Calculated properties

GGA-PBEsol predicts that Zr2TaNbN4 (Cm) (superlattice period 1 + 1) has a density of states within about 0.4 eV of the Fermi level of 0.340 states/eV per atom.
WC predicts that Be2YNbSiGe (P3m1) (superlattice period 1 + 1) has a density of states within about 0.4 eV of the Fermi level of 0.246 states/eV per atom.
SCAN predicts that ScNbRu2 (Fm-3m) has a density of states within about 0.4 eV of the Fermi level of 0.218 states/eV per atom.
MS2 predicts that La2SbO2 (I4/mmm) (remark: doubtful) has a density of states within about 0.4 eV of the Fermi level of 0.175 states/eV per atom.
GGA-PBE predicts that PtSTe (P3m1) has a density of states within about 0.4 eV of the Fermi level of 0.262 states/eV per atom.
GGA-PBE gives Co2AgCuSn4 (P2/m) a density of states within about 0.4 eV of the Fermi level of 0.714 states/eV per atom.
GGA-PBEsol predicts that Ti2HfSiS8 (Pmma) (2 + 2 superlattice) has a density of states within about 0.4 eV of the Fermi level of 0.165 states/eV per atom.
r2SCAN+rVV10 predicts that TaNbCN (P321) (superlattice period 1 + 1) has a density of states within about 0.4 eV of the Fermi level of 0.347 states/eV per atom.